compound	case	functional	remark	ΔE of ligand uptake [eV]
α-AlF3(01-12) at its sixfold site	reaction Al* + F* + HCOOH(g) → Al(HCOO)* + HF(g) at a top Al atom (originally bonded to 6 F), 1.92 nm² cell	HSE06-D3(BJ)//r²SCAN+rVV10	not checked against measurements	-1.06
SnF4(001)	reaction Sn(tfac)* + F* + Htfac(g) → Sn(tfac)2* + HF(g) (tfac = trifluoroacetylacetonate) at a top Sn atom (originally bonded to 6 F), 1.65 nm² cell	RPBE//r²SCAN+rVV10	not checked against measurements	0.41